Calculations on a neutral S-on-Ta antisite defect (next to 6 Se) in trigonal Nb1 S1 Se3 Ta1 (No. 156) (36-atom cell, from the pure elements) with PBE (remark: doubtful: it includes the strain energy of another functional's geometry) yield a formation energy of 4.32 eV.
Calculations on orthorhombic Cd3 S1 Se1 Te1 (No. 44) with Stillinger-Weber (force field) yield a volume of 28.6 Å³ per atom.
Calculations on a neutral N-site vacancy in rhombohedral In2 N1 S1 (No. 166) (28-atom cell, from the pure elements) with PBEsol (remark: doubtful: it includes the strain energy of another functional's geometry) yield a formation energy of -0.32 eV.
With PBE, we obtain for cubic Ge1 Hf4 O16 Si3 (No. 215) a formation energy of -2.94 eV per atom.
Calculations on Ba2Sr2Hf3ZrO12 (P-1) with r2SCAN yield a density of 7.449 g/cm³, a mean distance to the nearest neighbour of 2.203 Å, a lattice constant a of 5.852 Å, a lattice constant b of 5.855 Å, a lattice constant c of 8.254 Å and a mean distance from Hf to its 6 nearest neighbours of 2.077 Å.
With HSE06@PBE, we obtain for a (100) slab of Ge3 Mg2 O8 (about 10 Å thick (on the ordered crystal's own axes), with Zn for the outermost Mg) a theoretical band gap of 5.01 eV.
With r2SCAN, we obtain for the hexagonal ordered Hg0.5Zn0.5S (10-10) surface (No. 186) (3.4 Å film) an electron affinity of 3.96 eV.
With rev-vdW-DF2, we obtain for a neutral Ta-site vacancy (10-fold site) in monoclinic Ge1 Si5 Ta3 (No. 5) (27-atom cell) a density of states within about 0.4 eV of the Fermi level of 0.304 states/eV per atom.
With r2SCAN, we obtain for tetragonal Cr2 Tl1 (No. 139) a density of states within about 0.4 eV of the Fermi level of 0.822 states/eV per atom.
With LDA, we obtain for a 2D form of monoclinic In1 S1 (No. 12) (1 layer) a theoretical band gap of 1.90 eV. Measurements on bulk In1 S1 (β, orthorhombic, Pnnm) find a band gap of 2.07 eV (indirect).
Calculations on monoclinic Cd1 Mg1 O12 Si4 Sn2 (No. 5) with r2SCAN yield a formation energy of -2.50 eV per atom.
With PBE, we obtain for the hexagonal C2 Si1 Ti1 (11-20) surface (No. 186) (8.0 Å film) a mean distance to the nearest neighbour of 1.888 Å, a distance between the film's outermost nuclei of 6.587 Å and a shortest distance between two atoms of 1.788 Å.
Calculations on a 2D form of rhombohedral Cd1 S2 Sn1 (No. 160) (2 layers) with PBE+D3 (remark: doubtful) yield an electron affinity of 4.32 eV.
With LDA, we obtain for P substituting for Si in Ge2SiC (R3m) (1 in 7) a substitution energy of -0.23 eV.
Calculations on the orthorhombic ordered Ta0.5Nb0.5N (010) surface (No. 44) (5.7 Å film) with LDA yield a surface energy of 3.72 J/m².
With HSE06@PBE, we obtain for a 2D form of Al2 B1 N3 an electron affinity of 1.81 eV.